crystal & symmetry & system & functional & remark & result \\
\hline
an adlayer of NO on Ru(0001) & - & 1.02 nm² cell & RPBE//rev-vdW-DF2 & - & mean adsorption energy per adsorbate (negative if bound) (15.7 per nm²) -1.47 eV \\
OH-terminated amorphous Al$_{2}$O$_{3}$ (7.2 OH nm⁻²) & - & reaction O-[C4H11Si]* + MoCl5 → O-MoCl4* + [C4H11Si]Cl at a full inhibitor layer of butylsilane (bound by SiH3(nBu) + H* → SiC4H11* + H2; 2.7 per nm²), 1.11 nm² cell, gas at 10 Pa & transition-state theory on optB88-vdW//r2SCAN+rVV10 & not checked against measurements; an unconfirmed saddle; one patch of a glass that a learned potential made; the slab has a lower form; with estimated vibrations & Arrhenius activation energy of the reaction from the adsorbed state (400 °C) 0.72 eV; log10 of the rate constant of the reaction from the adsorbed state in s⁻¹ (400 °C) 7.8; log10 of the reverse rate constant in s⁻¹ (400 °C) 8.2; log10 of the reaction probability per collision (400 °C) -2.9 \\
bare Rh(111) & - & surface Rh atom (bonded to 9 Rh, and to Ru of the adsorbate; level with the adsorbate-free surface's top heavy atom; one of 3 alike) beside the adsorbed product of the step RuCp2 → Ru(C5H5)* + C5H5*, coverage 1.01 per nm² & r2SCAN on r2SCAN+rVV10 geometries & the product may have lower forms & Bader charge of Rh (ground state) -0.10 e; Bader charge of Rh (with the core hole, counting its charge) -0.21 e \\
a 2-atom Ru cluster on W(110), with half a layer of O in threefold hollows (2×1) & - & lowest form found, including any reaction with the surface & PBEsol & the same calculation in r2SCAN+rVV10 missed its lab check; it reacts with the surface, and a lower structure may well be missing & binding energy per atom against isolated adatoms (positive if bound) 0.23 eV; energy per atom relative to the bulk metal 1.52 eV; binding energy per atom against free atoms (positive if bound) 6.25 eV \\
acidic hydrolysis of the SiC or SiCO cluster model Si(OH)$_{3}$-CH$_{2}$SiH$_{3}$ at its Si–C bond by H$_{3}$O⁺ in the aqueous phase & - & 4 further explicit waters, etchant at 1 mol/L, direct path with no adduct & ωB97M-V/SMD//B3LYP-D4 & this method missed its lab check; probably too high, as the hydronium must stay beside the bond & Gibbs energy barrier at 25 °C (largest rise from the reactants or any minimum reached first) 160.7 kJ/mol; log10 of the Eyring rate per bond in s⁻¹ (25 °C, 1 mol/L of etchant) -15.4; log10 of the second-order Eyring rate constant per bond in L mol⁻¹ s⁻¹ (25 °C, dilute limit) -15.4 \\
fcc Ag & - & migration of the Ag vacancy, path: a nearest-neighbour hop & r²SCAN & the same calculation in PBEsol missed its lab check & migration volume (positive if pressure raises the barrier) 3.0 Å³; slope of the migration barrier with tensile biaxial strain in the (111) plane (minimum over orientations) -25 meV/%; slope of the migration barrier with tensile biaxial strain in the (111) plane (maximum over orientations) -17 meV/%; slope of the migration barrier with tensile strain under uniaxial stress along [100] (minimum over orientations) -49 meV/%; slope of the migration barrier with tensile strain under uniaxial stress along [100] (maximum over orientations) 20 meV/% \\
hydrogenated amorphous silicon carbon nitride (SiCN:H) with 39 at.% H (model composition Si$_{36}$N$_{22}$C$_{28}$H$_{54}$) & - & reaction Si-C + NH3 → Si-NH2 + H-C of one molecule with one Si-C bond, at one 1.9 Å bond picked as typical, with the attacked Si bonded to 1 N and 3 C, and the leaving C to 1 H and 3 Si at angles of 104°, 110° and 121° to the bond & r2SCAN on r2SCAN+rVV10 geometries & the same calculation in r2SCAN+rVV10 missed its lab check on reaction energies; the glass is a bond-switching model & reaction energy (from the free gas and the empty glass, negative if favourable) 1.97 eV \\
layered hexagonal Al$_{0.67}$Sc$_{0.33}$N co-doped with 8.33 cat% Mg and 8.33 cat% Hf, held flat & - & stress-free, one quasi-random Al24Sc16Hf4Mg4N48 cell & r2SCAN+rVV10 & - & mean Bader charge of Al 2.50 e; mean Bader charge of Sc 1.88 e; mean Bader charge of Hf 2.35 e; mean Bader charge of Mg 1.70 e; mean Bader charge of N -2.22 e \\
cyclo[CCHCH2CHCHCHCHCH] adsorbed on Si-terminated IrSi(011) (axes b < a < c) & - & - & rev-vdW-DF2 & this method missed its lab check & formation energy (against CH4(g) and H2(g)) 8.33 eV \\
hafnium zirconium oxide (HfZrO$_{4}$) & Cmmm & As interstitial defect & DD-RSH-CAM & a lower state may be missing; a charge may not be stable; this method missed its lab check on levels & zero phonon line (hole capture at charge -4) 5.76 eV; relaxation energy (hole capture at charge -4) 0.65 eV; mean phonon energy (hole capture at charge -4) 64 meV; lower bound on the Huang Rhys factor (hole capture at charge -4) 10.1; classical barrier to nonradiative capture (hole capture at charge -4) 10.08 eV; emission peak if radiative (hole capture at charge -4) 5.11 eV \\
low-density a-InGaZnO$_{4}$ model with ρ = 5.53 g·cm⁻³ & - & Zn atom (neighbours O at 1.94, 1.99, 2.04 and 2.35 Å; nearest metal Ga at 2.96 Å; 6.34 Å from the defect) at an O vacancy holding one H (charge 0; as H on metal; the missing O was bonded to 1 In, 2 Ga and 1 Zn; nearest metals Ga at 1.8 Å, In at 2.5 Å, Ga at 2.6 Å, Zn at 2.6 Å and Zn at 3.3 Å) & LAK on r2SCAN geometries & a learned potential made the glass; it may ionize in a larger cell; this form is never the stable one in HSE06 & net s spin on the atom (in its PAW sphere) 0.004 electrons; net p spin on the atom (in its PAW sphere) 0.000 electrons; net d spin on the atom (in its PAW sphere) 0.001 electrons \\
amorphous multicomponent oxide with In, Ga and Zn cations in a mole ratio of 2:1:2 & - & O atom (bonded to 1 In and 2 Ga at 1.84 to 2.38 Å), defect-free, quenched sample 4 & r²SCAN & such values missed their lab check; a learned potential made the glass & quadrupole coupling C_Q of ¹⁷O 3.07 MHz; field-gradient asymmetry η 0.76 \\
amorphous Si$_{3}$N$_{4}$ with 4.3 NH$_{2}$ and 4.3 NH per 100 Å² of surface & - & reaction RuO4 → RuO4* (in which the surface's Si-N bond parts) at a full inhibitor layer of HCOOH (bound by HCOOH + NH2* → CHO2* + NH3; 4.3 per nm²), less one molecule per cell,, 1.16 nm² cell & HSE06-D3(BJ)//r2SCAN+rVV10 & not checked against measurements; a higher saddle may lie on the way; from a constrained structure, not a true saddle; its edge-sharing tetrahedra may be unusually reactive; one patch of a glass that a learned potential made; the slab has a lower form & transition-state energy (relative to the separated reactants) 1.31 eV; activation barrier (from the adsorbed state) 1.93 eV; shift of the transition-state energy by the inhibitor (inhibited less uninhibited surface, each at its best site) 0.76 eV \\
monoclinic β-Ga$_{2}$O$_{3}$ (C2/m) with 4.17% of the Ga atoms replaced by Ti (1.6×10²¹ cm⁻³) & - & periodic array of neutral dopants, site beside 6 O, at the undoped r2SCAN lattice, site symmetry m, no spin-orbit coupling & LAK on r2SCAN geometries & not checked against measurements; dopant states pin the Fermi level, so the carrier count is an estimate & mean energy of the second-lowest majority-spin Ti d level in the conduction band (above the valence band edge) 4.81 eV; bottom of the second-lowest majority-spin Ti d level in the conduction band (above the valence band edge) 4.63 eV; top of the second-lowest majority-spin Ti d level in the conduction band (above the valence band edge) 5.12 eV; filling of the second-lowest majority-spin Ti d level in the conduction band 0.0 %; share on Ti of the second-lowest majority-spin Ti d level in the conduction band 82 % \\
wurtzite GaN & P6$_{3}$mc & Re atom occupying a Ga lattice site, net spin 1 μB at charge +1 and 0 μB at charge 0 & r²SCAN & one charge would lose its carrier to a band; such values missed their lab check & emission width at 0 K (hole capture at charge 0) 0.35 eV \\
H_i in a-In-Ga-Zn-O (In:Ga:Zn = 1:2:1) & - & - & HISS & a learned potential made the glass; not checked against measurements; some of its traps are shallow in r2SCAN, and may ionise in a larger cell & standard deviation over sites of the transition level (+1/-1) 0.25 eV; standard deviation over sites of the transition level (+1/-1, after any downhill hop at each charge) 0.26 eV \\
slab model of the orthorhombic Pca21 ZrO$_{2}$ (011) surface (free-standing, 8 cation layers) & - & polar axis c, with 3 × (O added as a peroxide) on each face per 38 Å² cell & r2SCAN+rVV10 & not checked against measurements; the k-mesh can miss a band edge & ionisation energy (polarization's positive face) 6.91 eV; ionisation energy (polarization's negative face) 7.74 eV; electron affinity (polarization's positive face) 3.95 eV; electron affinity (polarization's negative face) 4.78 eV; theoretical band gap (counting any surface states) 2.96 eV \\
NH$_{3}$* → NH$_{2}$* + H* on the Si-terminated tetragonal MoSi$_{2}$(112) surface & - & - & optB88-vdW//rev-vdW-DF2 & the same calculation in rev-vdW-DF2 missed its lab check & activation barrier from the adsorbed reactant 0.87 eV; energy of the transition state relative to the gas-phase reactant -0.05 eV \\
Si dangling bond (backed by two Si and one Ge) with P in place of the Si near the interface of HfO2/SiO2 on Si0.75Ge0.25(001) strained to Si & - & 0.5 Å into the Si0.75Ge0.25 from interface 1, the upper (001) face of Si0.75Ge0.25 against SiO2 & r²SCAN & one site in one model; not checked against measurements & passivation reaction energy (negative if exothermic) exchanging atoms with black P and Si (Fermi level at mid-gap of Si0.75Ge0.25) -1.21 eV \\
the reaction CCHCH2CCCHCHC* → CCH2CHC* + CCHCHC* on Ir(111) & - & - & r2SCAN+rVV10//rev-vdW-DF2 & not checked against measurements & reaction energy (each species adsorbed separately) -0.23 eV \\
otherwise H-terminated Si(001)-2×1 & - & band of the skeletal bend at B bonded to two Cl and Si (mixed with the skeletal bend at Si bonded to B and three Si; motion of the slab's own bonds; one mode per cell) at the reacting site after the step BCl3(g) → BCl2* + Cl* (at the two atoms of one dimer (bare Si and bare Si)), 2.4 nm² cell & PBEsol & not checked against measurements; the product may have lower forms & infrared intensity (per cell, field normal to the surface) 0.4 km/mol \\
OH-terminated amorphous Ta$_{2}$O$_{5}$ (4.7 OH nm⁻²) & - & reaction O-H* + RuO4 → O-RuO3(OH)*, 1.27 nm² cell & r2SCAN+rVV10 & one patch of a glass that a learned potential made; the slab has a lower form & Bader charge of the reacting H atom at the transition state 0.63 e; Bader charge of the reacting Ru atom at the transition state 2.42 e \\
H-covered Si$_{0.5}$Ge$_{0.5}$(100) surface (2×1, 1 H on each dimer atom) & - & etch step (*Si)GeH3 + *Si-H → *Si + *Si + GeH4(g) (GeH4 leaving, with a neighbour's H; once the site has reacted with 2 H2), at the Ge that starts bonded to H at 1.53, H at 1.53, H at 1.54 and Si at 2.39 Å, whose 2.39 Å bond breaks, 1.22 nm² cell & HSE06-D3(BJ)//r2SCAN+rVV10 with a ωB97M-V cluster correction & r2SCAN+rVV10 missed its lab check on desorption; may include the relief of strain in an etched pit; one random arrangement of the alloy & reaction energy (to the separated products) 2.29 eV; desorption energy of the gaseous product 0.36 eV \\
isolated Mn atom on suspended defect-free single-layer h-BN, strained 4% biaxially in tension & - & - & RPBE on r2SCAN+rVV10 geometries & the same calculation in r2SCAN+rVV10 missed its lab check & binding energy (at its deepest site, against the free atom, positive if bound) -0.08 eV; energy relative to the free atom (at the transition state for passing through) 5.03 eV \\
diamond (C) & - & diffusion of interstitial N, path: the lowest for long-range travel, charge 0 & r²SCAN & this method missed its lab check & lowest principal value of the saddle's elastic dipole less the ground state's orientation average (positive if it expands the crystal) -17.8 eV; middle principal value of the saddle's elastic dipole less the ground state's orientation average (positive if it expands the crystal) -11.0 eV; highest principal value of the saddle's elastic dipole less the ground state's orientation average (positive if it expands the crystal) 29.5 eV \\
HBr adsorbed on bare rutile TiO2(110) & - & coverage 0.87 per nm², reacted: split into Br (on Ti) and H (on O), 1 Br-H bond opened & ωB97M-V//r2SCAN+rVV10 & not checked against measurements; depends on the slab's thickness & reactive adsorption energy from the gas (negative if exothermic) -1.60 eV \\
amorphous Ga-Zn oxide (Ga:Zn = 5:1) & - & Ga atom (bonded to 5 O at 1.87 to 1.99 Å), defect-free, quenched sample 2 & r2SCAN with semicore states & such values missed their lab check; a learned potential made the glass & quadrupole coupling C_Q of ⁷¹Ga -14.1 MHz \\
RuO$_{4}$/O-terminated TiN(111), O filling the next N layer, one in three O bearing H & - & coverage 1.08 per nm², intact & vdW-DF2 & partly dissociated, with a bond stretched by over 18%; an idealized termination; a bond of the surface opens & shortest bond from adsorbate O to surface Ti 1.80 Å \\
an extra Li atom in amorphous SiOₓ with x = 1.5 & - & charge +1, mean over cells & r²SCAN & the glass is a bond-switching model & net spin moment (at the start of migration) 0 μB; distance from Li to its nearest atom (at the start of migration) 1.94 Å; strain energy of the glass (at the start of migration) 0.53 eV \\
amorphous In-Ga-Zn oxide (In:Ga:Zn = 4:2:3) & - & O atom (bonded to 1 In, 2 Ga and 1 Zn; 3.24 Å from the defect) at an O vacancy holding one H (charge +1; as H on metal; the missing O was bonded to 3 In; nearest metals In at 2.0 Å, In at 2.2 Å, In at 2.2 Å, Ga at 3.0 Å and Zn at 3.1 Å) & r²SCAN & not checked against measurements; a learned potential made the glass; without the cell's charged background, about 0.2 eV higher per unit of positive charge; with the core hole its sign may differ & initial-state O 1s binding-energy shift (relative to its element's mean in the defect-free film) 0.79 eV; initial-state O 1s binding-energy shift (relative to the same atom without the defect) 0.09 eV \\
[Co(C$_{2}$H$_{4}$N$_{4}$)(H$_{2}$O)$_{5}$]2+ in water & - & octahedral, quartet, ligand bound by 1 ring N, protonated at ring N; ligand, in any protonation state: 3-amino-1,2,4-triazole & B3LYP-D4/C-PCM with no outer waters & - & highest harmonic wavenumber 3829 cm-1 \\
NiSi(010) surface step CH$_{3}$NCH$_{2}$(ad) → CH$_{3}$NCH(ad) + H(ad) (Ni/Si-terminated, cell edges b < a < c) & - & - & rev-vdW-DF2 & - & C-H distance in the transition state (breaking bond) 1.59 Å; magnitude of the transition state's imaginary frequency (rigid slab) 901 cm-1; net Bader charge on the adsorbate in the transition state -1.23 e; zero-point correction to the forward barrier -0.20 eV \\